When a BaCuScTe3(001) slab (space group #63) (terminated by a half layer of BaCuTe, with Te beneath, from the bulk band edges) is calculated with hybrid DFT (HSE06), the electron affinity χ is 3.56 eV.